Na3UTe4 [P2/c] / r2SCAN / shear modulus μ 12 GPa / Young modulus 31 GPa
Pr2Zn2I [P63/mmc] / r²SCAN+rVV10 / shear modulus μ 28 GPa / Young modulus 69 GPa
cubic NiAl2 [Fm-3m] / r2SCAN / shear modulus μ 58 GPa / Young modulus 151 GPa
CsGaTe2 [I-42d] / r²SCAN+rVV10 / shear modulus μ 10.7 GPa / Young modulus 27.6 GPa
tetragonal TlLa4Te3 [I4/mmm] / r²SCAN+rVV10 / shear modulus μ 29 GPa / Young modulus 74 GPa
orthorhombic BaCu2Ge [Pmmn] / r2SCAN / shear modulus μ 23 GPa / Young modulus 61 GPa
tetragonal Ba4Ga4SnSe12 [P-42_1c] / r²SCAN+rVV10 / shear modulus μ 17 GPa / Young modulus 45 GPa
triclinic Ti4Nb3Mo2 [P-1] / PBEsol / shear modulus μ 44 GPa / Young modulus 122 GPa
trigonal NaRhTe2 [P-3m1] / r²SCAN+rVV10 / shear modulus μ 28 GPa / Young modulus 72 GPa
triclinic Ga7Ti8AsF48 [P-1] / r²SCAN+U / shear modulus μ 31 GPa / Young modulus 69 GPa
hexagonal Cu2HfSn [P6_3/mmc] / r2SCAN / shear modulus μ 52 GPa / Young modulus 138 GPa
Sr3Ni4Zn4 [I-43m] / r2SCAN / shear modulus μ 30 GPa / Young modulus 80 GPa
orthorhombic Mg2ZnS3 [Cmc2_1] / r2SCAN / shear modulus μ 24 GPa / Young modulus 65 GPa
trigonal K2PdC2 [P-3m1] / r²SCAN+rVV10 / shear modulus μ 17 GPa / Young modulus 44 GPa
orthorhombic Cs2ZrSe3 [Cmcm] / r²SCAN+rVV10 / shear modulus μ 10 GPa / Young modulus 25 GPa
monoclinic LiMnI3 [C2/m] / r²SCAN+rVV10 / shear modulus μ 6 GPa / Young modulus 16 GPa
tetragonal MgPd2Ag [I4/mmm] / PBEsol / shear modulus μ 44 GPa / Young modulus 119 GPa
cubic Cu7Be [Fm-3m] / r2SCAN / shear modulus μ 55 GPa / Young modulus 149 GPa
trigonal ScZr2N3 [P-3m1] / r²SCAN+rVV10 / shear modulus μ 172 GPa / Young modulus 419 GPa
monoclinic Al5Sb3Te3 [Cm] / r2SCAN / shear modulus μ 25 GPa / Young modulus 62 GPa
orthorhombic SrPtSn [Pnma] / r2SCAN / shear modulus μ 31 GPa / Young modulus 82 GPa
monoclinic Cu2ZnSiTe3S [Cm] / r2SCAN / shear modulus μ 30 GPa / Young modulus 77 GPa
half-Heusler HfCoBi / r²SCAN+rVV10 / shear modulus μ 76 GPa / Young modulus 193 GPa
monoclinic PbTeO3 [P2_1/m] / r²SCAN+rVV10 / shear modulus μ 17 GPa / Young modulus 46 GPa